DFT results

* BaRh₂Si₂ (space group No. 14), (001) slab, top layer Si, then Rh and Si: DFT (r2SCAN) work function 4.07 eV
* SrLaPt2 (space group Amm2), (011) surface, ending in Sr over Pt: DFT (r2SCAN) work function 2.04 eV
* Hf₄CuSi₄ (space group No. 12), (001) slab, top layer HfSi, then HfSi and Cu: DFT (r2SCAN) work function 3.72 eV
* Ba2Ir3O10 (space group C2/m), (20-1) surface, ending in Ba2O4 over O: DFT (r2SCAN) work function 4.24 eV
* La₂IrAgZn (space group No. 11), (100) slab, top layer Zn, then Ag: DFT (r2SCAN) work function 3.49 eV
* Ni5Ga3 (space group Cmmm), (010) surface, ending in half a plane of Ni over Ga: DFT (r2SCAN) work function 4.27 eV
* V₅Ga₂C₃ (space group No. 166), (101̄1) slab, top layer Ga, then V, V, C, C and V: DFT (r2SCAN) work function 4.30 eV
* NaGe₃P₃ (space group No. 26), (011) slab, top layer Na, then P: DFT (r2SCAN) work function 4.17 eV
* Bi₃RhO₇ (space group No. 20), (111) slab, top layer O, then O and Rh: DFT (r2SCAN) work function 5.60 eV
* Cu₂SnTe₃ (space group No. 44), (010) slab, top layer Te, then Cu: r²SCAN+rVV10 work function 4.55 eV
* hexagonal tungsten carbide, (0001) slab, top layer a half-occupied layer of C, then W: DFT (r2SCAN) work function 5.97 eV; vs expt.: WC (P-6m2): work function 3.6 eV (Richardson value, A = 2.7 A/cm2K2, thermionic emission)
* CeNiAl4 (space group Cmcm), (010) surface, ending in 0.5 Al (out of 2 Al) over Al: DFT (r2SCAN) work function 3.59 eV
* Ca₃Ni₄In₄ (space group No. 217), (110) slab, top layer Ni, then CaNi₂In₂: DFT (r2SCAN) work function 3.80 eV
* LaMnIrSi2 (space group I-4m2), (001) surface, ending in La over Si: DFT (r2SCAN) work function 2.46 eV
* Ta₃Te₂ (space group No. 139), (001) slab, top layer Te, then Ta: r²SCAN+rVV10 work function 3.77 eV
* Th₂NiB₁₀ (space group No. 55), (201) slab, top layer 2 B, then B: DFT (r2SCAN) work function 3.71 eV
* LaPd₂SbP (space group No. 129), (001) slab, top layer 2 Pd, then Sb: DFT (r2SCAN) work function 4.37 eV
* LaRu₂Ge₂ (space group No. 139), (001) slab, top layer a half-occupied layer of La, then Ge: DFT (r2SCAN) work function 2.25 eV
* HoCo₃Cu₂ (space group No. 191), (0001) slab, top layer 3 Co, then HoCu₂: DFT (r2SCAN) work function 4.68 eV
* Zr₄N₃ (space group No. 139), (101) slab, top layer Zr, then ZrN: DFT (r2SCAN) work function 2.83 eV
* Ti₃TaO₈ (space group No. 3), (111) slab, top layer O, then O and O: DFT (r2SCAN) work function 4.25 eV
* Ag₂CuAsS₄ (space group No. 82), (110) slab, top layer S, then AgAs: DFT (r2SCAN) work function 5.83 eV
* La₄Rh₃ (space group No. 220), (211) slab, top layer a half-occupied layer of La, then La and Rh: DFT (r2SCAN) work function 2.52 eV
* YAl₂ (yttrium dialuminide) (space group No. 227), (111) slab, top layer 3 Al, then Y: DFT (r2SCAN) work function 4.43 eV
* MgTi₅O₁₀ (space group No. 11), (001) slab, top layer 2 O, then O: DFT (r2SCAN) work function 3.47 eV
* Pt5AgSi (space group P4/mmm), (101) surface, ending in Pt over Pt and Pt: DFT (r2SCAN) work function 5.14 eV
* Sc₂MnRh₅B₂ (space group No. 127), (100) slab, top layer B, then Rh: DFT (r2SCAN) work function 4.77 eV
* Co₇NiSi₁₆ (space group No. 225), (100) slab, top layer a half-occupied layer of Co, then 8 Si: DFT (r2SCAN) work function 4.17 eV
* half-Heusler MnIrSb (space group F-43m), (100) surface, ending in Ir over MnSb: DFT (r2SCAN) work function 4.54 eV
* Si₂BAs (space group No. 122), (001) slab, top layer a half-occupied layer of BAs, then 2 Si: DFT (r2SCAN) work function 4.85 eV
* B19 MoIr, (101) slab, top layer Mo, then Ir: DFT (r2SCAN) work function 4.42 eV
* B₄C (boron carbide) (space group No. 1), (001) slab, top layer B₃C, then 2 B, 2 B, C, C and B: DFT (r2SCAN) work function 5.77 eV